Formula & Space group & System & Method & Result \\
\hline
Ga₅As₂Sb₃ & R3m, rhombohedral & - & GGA-PBE & lattice parameter a 4.274 angstrom; c 52.22 angstrom; mass per unit volume 5.209 g/cc; ⟨dNN⟩ 2.579 angstrom \\
Al₄Ni₂PtCo & I4/mmm, tetragonal & (001)-plane biaxial strain: -0.5% & GGA-PBE & lattice parameter a 5.904 angstrom; c 5.851 angstrom; mass per unit volume 7.805 g/cc; ⟨dNN⟩ 2.549 angstrom; smallest first-neighbour distance of cobalt 2.549 angstrom; longest Co bond length in the first coordination shell 2.549 angstrom \\
WGeSiO₆ & P2, monoclinic & (010)-plane biaxial strain: +1.6% & rev-vdW-DF2 & lattice parameter a 5.471 angstrom; b lattice parameter 4.896 angstrom; c 5.905 angstrom; mass per unit volume 4.114 g/cc; ⟨dNN⟩ 1.696 angstrom; smallest first-neighbour distance of silicon 1.598 angstrom \\
Ni3In2Sb2 & C2/m & - & GGA-PBE & lattice parameter a 12.21 angstrom; b lattice parameter 4.113 angstrom; c 5.435 angstrom; mass per unit volume 8.344 g/cc; ⟨dNN⟩ 2.628 angstrom; β angle of the conventional unit cell 108.7 ° \\
Ga₃InSe₄ & P3m1, trigonal & (0001)-plane biaxial strain: -1% & PBE+D3(BJ) & lattice parameter a 3.795 angstrom; c 16.16 angstrom; mass per unit volume 5.273 g/cc; ⟨dNN⟩ 2.506 angstrom; smallest first-neighbour distance of gallium 2.444 angstrom; longest Ga bond length in the first coordination shell 2.617 angstrom \\
SnGe₃Br₈ & P6̄m2, hexagonal & - & rev-vdW-DF2 & lattice parameter a 3.920 angstrom; c 29.52 angstrom; mass per unit volume 4.124 g/cc; ⟨dNN⟩ 2.900 angstrom \\
NbInS₄ & Cmmm, orthorhombic & external pressure of 8 GPa & GGA-PBE & lattice parameter a 8.229 angstrom; b lattice parameter 8.517 angstrom; c 3.568 angstrom; mass per unit volume 4.462 g/cc; ⟨dNN⟩ 2.415 angstrom; smallest first-neighbour distance of indium 2.481 angstrom \\
W2Re2S4TeSe3 & Pm & at 0.5 GPa & PBE+D3(BJ) & lattice parameter a 5.603 angstrom; b lattice parameter 3.210 angstrom; c 12.53 angstrom; mass per unit volume 9.086 g/cc; ⟨dNN⟩ 2.446 angstrom; smallest first-neighbour distance of rhenium 2.361 angstrom \\
Hf₄CN₃ & I4/mmm, tetragonal & external pressure of 16 GPa & r²SCAN & lattice parameter a 4.462 angstrom; c 8.950 angstrom; mass per unit volume 14.31 g/cc; ⟨dNN⟩ 2.219 angstrom; smallest first-neighbour distance of hafnium 2.199 angstrom; longest Hf bond length in the first coordination shell 2.276 angstrom \\
FeNaS₂O₈ & P3̄m1, trigonal & - & PBE+U & lattice parameter a 5.153 angstrom; c 6.917 angstrom \\
Y3MnCo2 & I41/amd & - & GGA-PBE & lattice parameter a 8.742 angstrom; c 12.32 angstrom \\
ScGe₂SbTe₅ & P3m1, trigonal & (0001)-plane biaxial strain: -2% & rev-vdW-DF2 & lattice parameter a 4.130 angstrom; c 17.34 angstrom; mass per unit volume 6.161 g/cc; ⟨dNN⟩ 2.911 angstrom; smallest first-neighbour distance of tellurium 2.870 angstrom; longest Te bond length in the first coordination shell 3.254 angstrom \\
Ni₂HfSi₂ & I4/mmm, tetragonal & - & GGA-PBE & lattice parameter a 3.753 angstrom; c 9.688 angstrom; mass per unit volume 8.570 g/cc; ⟨dNN⟩ 2.391 angstrom; smallest first-neighbour distance of nickel 2.266 angstrom; longest Ni bond length in the first coordination shell 2.266 angstrom \\
InCuCs₂Br₆ & I4/mmm, tetragonal & (110)-plane biaxial strain: -0.75% & GGA-PBE & lattice parameter a 8.090 angstrom; c 10.57 angstrom; mass per unit volume 4.433 g/cc; ⟨dNN⟩ 2.821 angstrom; smallest first-neighbour distance of copper 2.349 angstrom; longest Cu bond length in the first coordination shell 2.349 angstrom \\
B₂NP & P3̄m1, trigonal & - & rVV10 & lattice parameter a 2.637 angstrom; c 14.50 angstrom; mass per unit volume 2.534 g/cc; ⟨dNN⟩ 1.665 angstrom \\
Sn4C3Ge & P3m1 & -0.75% biaxial strain in the (11-20) plane & GGA-PBEsol & lattice parameter a 3.654 angstrom; c 12.59 angstrom; mass per unit volume 6.603 g/cc; ⟨dNN⟩ 2.233 angstrom; smallest first-neighbour distance of carbon 2.178 angstrom; longest C bond length in the first coordination shell 2.226 angstrom \\